First-principles data

Compound  Symmetry  System  Method  Remark  Result
the gas-phase abstraction Ti(N(CH3)2)2Cl2 + CH3 → Ti(CH3NCH2)(N(CH3)2)Cl2 + CH4  -  -  ωB97X-D3(BJ)  -  Hirshfeld charge on the Ti in the first product 0.38 e; C-H distance (new bond in the second product) 1.10 Å; C-H Mayer bond order (new bond in the second product) 1.00; Hirshfeld charge on the C in the second product -0.17 e
indium zinc oxide (amorphous, 1 In per 2 Zn)  -  Zn atom (bonded to 4 O; 3.54 Å from the defect) at an O vacancy holding two H (charge 0; as two H on metals; the missing O was bonded to 1 In and 3 Zn; nearest metals Zn at 1.9 Å, Zn at 2.0 Å, In at 2.1 Å, Zn at 2.7 Å and Zn at 2.9 Å)  r²SCAN  such values missed their lab check; a learned potential made the glass  quadrupole coupling C_Q of ⁶⁷Zn 33.9 MHz; field-gradient asymmetry η 0.43
surface reaction CoCl<sub>2</sub>(ads) + SiH<sub>3</sub>(ads) → CoCl(ads) + SiH<sub>3</sub>Cl(ads) on Co/Si-terminated CoSi<sub>2</sub>(110)  -  -  harmonic transition-state theory on optB88-vdW//rev-vdW-DF2  the same calculation in rev-vdW-DF2 missed its lab check on barriers; further bonds break past the saddle  log10 of the forward rate constant in s⁻¹ (200 °C, per site at unit coverages) 2.2; log10 of the forward rate constant in s⁻¹ (300 °C, per site at unit coverages) 4.1; log10 of the forward rate constant in s⁻¹ (400 °C, per site at unit coverages) 5.5; log10 of the backward rate constant in s⁻¹ (300 °C, per site at unit coverages) 3.4
interstitial H near the interface of SiO2 on relaxed Si0.25Ge0.75(001)  -  1.0 Å deep in a-SiO<sub>2</sub> from interface 2, 1 Ge + 1 Si bonded in charge state +1, 1 Si bonded in charge state -1  HISS  one site in one model; shallow levels aren't counted; its depth differs with its charge  stable charge with the Fermi level at the VBM of Si0.25Ge0.75 1 e; stable charge with the Fermi level at the CBM of Si0.25Ge0.75 -1 e
Mg3CdTe4  P-43m  Cl on Te's site, an ordered alloy  HSE06  -  distance from the Cl atom to its nearest neighbour, Mg (charge +1) 2.58 Å; displacement of the Cl atom from the lattice site (charge +1) 0.35 Å; distance from the Cl atom to its nearest neighbour, Mg (charge -1) 2.42 Å; displacement of the Cl atom from the lattice site (charge -1) 1.14 Å
amorphous In<sub>3</sub>GaZn<sub>2</sub>O<sub>8</sub> with an amorphous Al<sub>2</sub>O<sub>3</sub> overlayer  -  In atom (bonded to 4 O at 1.98 to 2.20 Å; 3.3 Å from the defect's centre; 6.7 Å into the amorphous In3GaZn2O8 from the other interface) at an O vacancy (charge 0; 6.8 Å into the amorphous In3GaZn2O8 from the interface) in a stack  HSE06 ΔSCF  atoms' shifts narrowly missed their lab check; one small model of the interface; includes a wider rearrangement of the stack; atoms move off their sites  core-level In 3d binding-energy shift (relative to the mean line inside the amorphous In3GaZn2O8 without the defect) 0.12 eV
antiferrodistortive SrTiO<sub>3</sub>  -  point defect Ni<sub>Ti</sub>, charge -2, spin 1, about C4h symmetry, nucleus: Ni with 6 O at 2.04 Å, part of the defect and with the most spin  DD-PBE0 on HSE06 geometries  transition-metal guests' couplings missed their lab check; much of the isotropic part may be the PAW potential's error; some of the distortion may be the host's own; the orbital term is left out, and may be large  isotropic ⁶¹Ni hyperfine coupling a 70.0 MHz
Ga<sub>7</sub>AlAs<sub>8</sub>  F-43m  point defect Si<sub>i</sub>, alloy with ordered site occupancies  DD-RSH-CAM  a charge may not be stable; a lower state may be missing; the guest may have taken a host atom's site; spin-orbit coupling matters here, and is left out; this method missed its lab check  transition level above valence band (+4/+2) 0.03 eV; transition level below conduction band (+4/+2) 1.68 eV
elementary step NH<sub>3</sub>* + F* → NH<sub>2</sub>* + HF* on Rh(100)  -  -  harmonic transition-state theory on RPBE//rev-vdW-DF2  a lower minimum lies just before the saddle  log10 of the forward rate constant in s⁻¹ (200 °C, per site at unit coverages) 5.8; log10 of the forward rate constant in s⁻¹ (300 °C, per site at unit coverages) 6.8; log10 of the forward rate constant in s⁻¹ (400 °C, per site at unit coverages) 7.5
hexagonal La2O3  P-3m1  Zr on La's site next to a vacancy of O, charge +2, spin 1/2, on the O site with 4 La at a mean 2.39 Å, about C3v symmetry, nucleus: O with 1 Zr at 2.14 Å and 3 La at 2.40 to 2.49 Å, 2.4 Å from the atom with the most spin, mean of 3 alike  PBEsol on HSE06 geometries  -  isotropic ¹⁷O hyperfine coupling a -3.29 MHz; axial ¹⁷O hyperfine coupling b (A∥ = a + 2b) -0.86 MHz; quadrupole coupling eQVzz/h of ¹⁷O -0.68 MHz; net spin on the atom (in its Voronoi cell) 0.038 electrons
cyclo[CH<sub>2</sub>CH<sub>2</sub>CHCHCH<sub>2</sub>CHCHCH]* → cyclo[CCHCH<sub>2</sub>CH<sub>2</sub>CHCHCH<sub>2</sub>CH]* + H* on Pt(111)  -  -  harmonic transition-state theory on RPBE//rev-vdW-DF2  -  log10 of the forward rate constant in s⁻¹ (200 °C) 6.4; log10 of the forward rate constant in s⁻¹ (300 °C) 7.6; log10 of the forward rate constant in s⁻¹ (400 °C) 8.5; log10 of the backward rate constant in s⁻¹ (300 °C, per site at unit coverages) 7.4
Si<sub>2</sub>N<sub>2</sub>O/Si(001) interface with a nearby nitrogen vacancy  -  interface 1, depth 3.3 Å into a-Si<sub>2</sub>N<sub>2</sub>O, 3 silicon neighbors  TASK  one site in one model; the same calculation in HSE06 missed its lab check  effective correlation energy U (charge 0) 0.94 eV
amorphous InGaZnO4 of low density (5.53 g/cm³)  -  O atom (of those within 4 Å) whose 1s level changes most at an O vacancy holding one H (charge -1; with two electrons trapped on metals)  HSE06 on r2SCAN geometries  such values missed their lab check; a learned potential made the glass; some sites may ionize in a larger cell; some sites aren't minima in HSE06; some sites include a lasting rearrangement of the glass; most sites are probably less stable than at charge +1  size of the quadrupole coupling C_Q of ¹⁷O (mean over 29 sites) 4.19 MHz; size of the quadrupole coupling C_Q of ¹⁷O (lowest of 29 sites) 1.80 MHz; size of the quadrupole coupling C_Q of ¹⁷O (highest of 29 sites) 6.22 MHz; scatter (1σ) of the size of the quadrupole coupling C_Q of ¹⁷O (over 29 sites) 1.46 MHz; size of the quadrupole coupling C_Q of ¹⁷O (mean over the 3 sites where it's bonded to 2 In and 2 Zn) 2.76 MHz
monoclinic ZrO<sub>2</sub>  -  C<sub>O</sub>–Nb<sub>Zr</sub>, charge 0, spin 1/2, on the O site with 4 Zr at a mean 2.21 Å, about C1 symmetry, nucleus: Nb with 6 O at 1.94 to 2.33 Å and 1 C at 2.01 Å, part of the defect, 2.01 Å from the atom with the most spin  PBEsol on HSE06 geometries  not checked against measurements; this charge is never the stable one  quadrupole coupling eQVzz/h of ⁹³Nb 96.6 MHz
TaC  Fm-3m  free-standing 2.9 nm thick (100) film, 13 atomic layers, 300 K, current along [001]  r²SCAN  not checked against measurements  ballistic conductance per width (Fermi level shifted by -0.2 eV) 31.5 G₀/nm; ballistic conductance per width (Fermi level shifted by -0.1 eV) 32.8 G₀/nm; ballistic conductance per width (Fermi level shifted by +0.1 eV) 35.5 G₀/nm; ballistic conductance per width (Fermi level shifted by +0.2 eV) 37.2 G₀/nm
Al<sub>3</sub>Ir  P6<sub>3</sub>/mmc  freestanding [10-10]-oriented nanowire, 0.56 nm in diameter,, wire stoichiometry Al<sub>9</sub>Ir<sub>3</sub>, 12 atoms in the 1D unit cell, temperature 300 K, axial current flow  r²SCAN  not checked against measurements; partly reconstructed from the ideal cut  ballistic conductance (Fermi level shifted by -0.2 eV) 0.997 G₀; ballistic conductance (Fermi level shifted by -0.1 eV) 0.860 G₀; ballistic conductance (Fermi level shifted by +0.1 eV) 0.692 G₀; ballistic conductance (Fermi level shifted by +0.2 eV) 0.453 G₀
Si dangling bond (backed by one Ge, one O and one Si) near the interface of HfO<sub>2</sub>/SiO<sub>2</sub> on Si<sub>0.5</sub>Ge<sub>0.5</sub>(001) strained to Si  -  0.4 Å into the Si0.5Ge0.5 from interface 4, the lower (001) face of Si0.5Ge0.5 against SiO2, total charge 0, reaction: Si• + H2O → Si-OH + H  HSE06 + transition-state theory with a kT/h prefactor  one path at one site in one model; the released atom ends up bonded, not free; not checked against measurements  log10 of the zero-point-corrected reverse rate per second (at 125 °C) -5.9; log10 of the zero-point-corrected reverse rate per second (at 400 °C) 2.0
amorphous In-Ga oxide (In:Ga = 1:2)  -  O atom (bonded to 3 In and 1 Ga; 2.93 Å from the defect) at an O vacancy (charge +2; the missing O was bonded to 2 In and 1 Ga; nearest metals Ga at 2.0 Å, In at 2.1 Å, In at 2.5 Å, In at 3.0 Å and In at 3.2 Å)  r²SCAN  not checked against measurements; a learned potential made the glass; without the cell's charged background, about 0.2 eV higher per unit of positive charge; with the core hole its sign may differ  initial-state O 1s binding-energy shift (relative to its element's mean in the defect-free film) 0.17 eV; initial-state O 1s binding-energy shift (relative to the same atom without the defect) -0.01 eV
reaction HI* → H* + I* on Mo(110) precovered with 1.1 PhMe per nm²  -  simulation cell of 1.75 nm² in the surface plane  optB88-vdW//rev-vdW-DF2  the same calculation in rev-vdW-DF2 missed its lab check on clean surfaces' barriers; the clean surface was searched harder than the layer; the clean surface's cell may differ in width; the clean surface's value is doubtful  energy of the transition state less that on the clean surface, both relative to the gas 0.07 eV
bare (0001) β-Si<sub>3</sub>N<sub>4</sub>  -  N atom (in C6H18N3Si; bonded to 2 C and Si) of reacted SiH(NMe2)3 (split into C6H18N3Si (on N and Si) and H (on N)), areal coverage of 0.67 per square nanometer  PBEsol ΔSCF on r2SCAN+rVV10 geometries  not checked against measurements; the surface is metastable, as it has a lower form; other products may be lower  core-level N 1s binding-energy shift (relative to N bonded to 2 C and Si in gaseous SiH(NMe2)3) 0.10 eV
Au diffusion along the Rh(111)/Al-terminated α-Al<sub>2</sub>O<sub>3</sub>(0001) coincidence interface  -  lattices matched 3:1 by surface cells, in-plane rotation 30°, Al<sub>2</sub>O<sub>3</sub> lattice strained to fit by -2.2% and -2.2%  r²SCAN  this method missed its lab check; an idealized interface; the cell's two interfaces act on each other across the thin layer  activation energy including any defect formation (along [-101]) 2.53 eV; activation energy including any defect formation (along [1-21]) 2.53 eV; activation energy in the easiest direction minus the bulk's -0.91 eV; activation energy in the easiest direction minus the bulk's, plus the segregation energy -1.16 eV
N vacancy in the near-interface region of Si<sub>3</sub>N<sub>4</sub> on polar-face Al<sub>0.25</sub>Ga<sub>0.75</sub>N  -  1.4 Å into the Al<sub>0.25</sub>Ga<sub>0.75</sub>N from interface 1, the metal face, (0001), of Al<sub>0.25</sub>Ga<sub>0.75</sub>N against Si<sub>3</sub>N<sub>4</sub>, site bonded to 4 Ga  HSE06  one site in one model  net spin moment (charge state -1) 0.00 μB; shortest distance across the vacancy, Ga-Ga (charge state -1) 2.59 Å
In-Ga-Zn oxide (amorphous, 2:3:1 metal atomic ratio)  -  Ga atom (bonded to 5 O; to 4 O without the defect; 2.47 Å from the defect) at interstitial H (charge +1; as a hydroxyl; nearest metals Ga at 2.4 Å, Ga at 2.5 Å, Ga at 2.9 Å, Ga at 2.9 Å and In at 3.4 Å)  LAK on r2SCAN geometries  such values missed their lab check; a learned potential made the glass  quadrupole coupling C_Q of ⁷¹Ga 10.4 MHz
alpha-Al<sub>2</sub>O<sub>3</sub>  -  F<sub>O</sub>–Ge<sub>Al</sub>, charge -1, spin 1/2, about C1 symmetry, nucleus: O with 4 Al at 1.87 to 1.98 Å, 2.89 Å from the atom with the most spin  HSE06  this charge is never the stable one  net p spin on the atom (in its PAW sphere) 0.024 electrons